According to optB88-vdW//r²SCAN+rVV10, the reaction MoCl5 → MoCl4* + Cl* at a full inhibitor layer of ethanol (bound by EtOH + OH* → C2H5O* + H2O; 4.7 per nm²) on amorphous Ta2O5 surface bearing 4.7 OH groups per nm² (1.27 nm² supercell) (remark: not checked against measurements; an unconfirmed saddle; one patch of a glass that a learned potential made; the slab has a lower form) has a transition-state energy referenced to the reactants at infinite separation of -0.31 eV and a reaction barrier from the adsorbed state of 0.39 eV.
At the HSE06-D3(BJ)//r²SCAN+rVV10 level, the reaction Mo(CO)6 → Mo(CO)5* + CO at a full inhibitor layer of CF3COOH (bound by CF3COOH + NH2* → C2O2F3* + NH3; 3.4 per nm²) on amorphous Si3N4 with 4.3 NH2 and 4.3 NH per nm² (1.16 nm² cell) (remark: not checked against measurements; from a constrained structure, not a true saddle; its edge-sharing tetrahedra may be unusually reactive; one patch of a glass that a learned potential made; the slab has a lower form) shows a transition-state energy referenced to the reactants at infinite separation of 1.51 eV, a reaction barrier from the adsorbed state of 1.99 eV and a shift of the transition-state energy by the inhibitor, inhibited less uninhibited surface, each at its best site of 1.02 eV.
According to r²SCAN+rVV10, the reaction O-H* + HfI4 → O-HfI3* + HI at a full inhibitor layer of (dimethylamino)trimethylsilane (bound by SiMe3(NMe2) + H* → SiC3H9* + C2H7N; 2.8 per nm²), less one molecule per cell, on amorphous SiO2 with 4.1 OH per nm² (1.45 nm² cell) (remark: not checked against measurements; one patch of a glass that a learned potential made; the slab has a lower form) has a transition-state energy referenced to the reactants at infinite separation of -0.01 eV, a reaction barrier from the adsorbed state of 0.69 eV, a shift of the transition-state energy by the inhibitor, inhibited less uninhibited surface, each at its best site of 0.80 eV, a ΔE_rxn (separated reactants → adsorbed products) of -0.39 eV and a ΔE_rxn (separated reactants → separated products) of 0.01 eV.
At the r²SCAN+rVV10 level, the reaction Si-O + HCl → Si-Cl + H-O of one molecule with one Si-O bond in porous organosilicate glass (SiCOH) with two methyl groups to three Si (modelled as Si27C18O45H54) (at one 1.63 Å bond picked for a low product, with the attacked Si bonded to 3 O and 1 C, and the leaving O to 2 Si at an angle of 151° to the bond) (remark: barely checked against measurements; the glass is a bond-switching model; probably about 0.2 eV too low, to judge by coupled cluster on molecules) shows a transition-state energy relative to the gas-phase molecule and pristine glass of 0.89 eV and an activation energy E_a from the lowest-energy pre-reaction state at the bond of 1.26 eV.
According to optB88-vdW//r²SCAN+rVV10, the reaction RuCp2 → C10H9Ru* + H* (by C-H scission; RuCp2 = bis(cyclopentadienyl)ruthenium) on W(110) (clean surface) (1.13 nm² supercell) (remark: r2SCAN+rVV10 missed its lab check on barriers; crowded by its periodic images) has a transition-state energy referenced to the reactants at infinite separation of -2.54 eV.
At the r²SCAN+rVV10 level, the reaction Si-H + H2O → Si-OH + H2 of one molecule with one Si-H bond in Si-rich a-SiN:H with 13 at.% H (Si52N56H16 model) (at one 1.49 Å bond picked for a low transition state, with the attacked Si bonded to 1 H, 2 N and 1 Si, and the leaving H to 1 Si) (remark: barely checked against measurements; the glass is a bond-switching model; probably about 0.2 eV too low, to judge by coupled cluster on molecules) shows a transition-state energy relative to the gas-phase molecule and pristine glass of 0.64 eV and an activation energy E_a from the lowest-energy pre-reaction state at the bond of 0.67 eV.
At the r²SCAN+rVV10 level, the reaction [C2H5S2]* + MoO2Cl2 → Cl* + [C2H5S2]MoO2Cl at a full inhibitor layer of 1,2-ethanedithiol (bound by ethanedithiol + OH* → C2H5S2* + H2O; 2.7 per nm²), less one molecule per cell, on amorphous Al2O3 surface bearing 7.2 OH groups per nm² (1.11 nm² supercell) (remark: not checked against measurements; one patch of a glass that a learned potential made; the slab has a lower form) shows a transition-state energy referenced to the reactants at infinite separation of -0.70 eV, a reaction barrier from the adsorbed state of 0.76 eV, a ΔE_rxn (separated reactants → adsorbed products) of -1.39 eV and a ΔE_rxn (separated reactants → separated products) of -0.32 eV.
According to rev-vdW-DF2 on r²SCAN+rVV10 geometries, the reaction Si-O + H2O → Si-OH + H-O of one molecule with one Si-O bond in amorphous Si40O70 (SiOₓ, x = 1.75) (site selected as typical, Si–O distance 1.62 Å, first shell of 4 O for the attacked Si and 2 Si for the leaving O, Si–O–Si = 125°) (remark: barely checked against measurements; the glass is a bond-switching model; probably about 0.2 eV too low, to judge by coupled cluster on molecules; the highest of 2 saddles) has a transition-state energy relative to the gas-phase molecule and pristine glass of 1.24 eV and an activation energy E_a from the lowest-energy pre-reaction state at the bond of 1.64 eV.
According to PBE0-D3(BJ) on r²SCAN+rVV10 geometries, the reaction Si-O + HF → Si-F + H-O of one molecule with one Si-O bond in OSG (SiCOH) with one methyl group per Si atom (modeled as Si22C22O33H66) (attack at the Si of one SiO2C2 unit, 1.64 Å bond picked for low saddle-point energy, leaving O shared by 2 Si with a bridging angle of 137°) (remark: barely checked against measurements; the glass is a bond-switching model; probably about 0.2 eV too low, to judge by coupled cluster on molecules; the highest of 2 saddles) has a transition-state energy relative to the gas-phase molecule and pristine glass of 0.73 eV and an activation energy E_a from the lowest-energy pre-reaction state at the bond of 1.15 eV.
According to rev-vdW-DF2//r²SCAN+rVV10, the reaction Mo(cht)(CO)3 → C10H7MoO3* + H* (by C-H scission; Mo(cht)(CO)3 = tricarbonyl(cycloheptatriene)molybdenum) on Pt(111) (clean surface) (1.07 nm² supercell) (remark: r2SCAN+rVV10 missed its lab check on barriers; crowded by its periodic images; its electronic state is in doubt) has a transition-state energy referenced to the reactants at infinite separation of -2.39 eV.
At the r²SCAN+rVV10 level, the reaction HfCl4 → HfCl3* + Cl* at a full inhibitor layer of butanethiol (bound by BuSH → C4H9S* + ½ H2; 6.1 per nm²) on Cu(111) (clean surface) (1.48 nm² supercell) (remark: not checked against measurements; a higher saddle may lie on the way; an inhibitor lifts off the surface, over an unknown barrier; includes a rearrangement of the surface; the inhibitors move aside, over an unknown barrier) shows a transition-state energy referenced to the reactants at infinite separation of 1.85 eV, a reaction barrier from the adsorbed state of 2.15 eV and a shift of the transition-state energy by the inhibitor, inhibited less uninhibited surface, each at its best site of 2.96 eV.
At the r²SCAN+rVV10 level, the reaction O-H* + Hf(NMe2)4 → O-Hf(NMe2)3* + HNMe2 (Hf(NMe2)4 = tetrakis(dimethylamido)hafnium) at a full inhibitor layer of (dimethylamino)trimethylsilane (bound by SiMe3(NMe2) + H* → SiC3H9* + C2H7N; 2.5 per nm²) on non-crystalline RuO2 skin on Ru(0001) carrying 3.8 OH groups per nm² (native oxide of ruthenium, modelled) (1.57 nm² supercell) (remark: not checked against measurements; a surface atom is drawn up, over an unknown barrier; its electronic state is in doubt; one patch of a glass that a learned potential made; the top may be a constrained point on the way into the layer) shows a transition-state energy referenced to the reactants at infinite separation of 0.50 eV and a shift of the transition-state energy by the inhibitor, inhibited less uninhibited surface, each at its best site of 3.83 eV.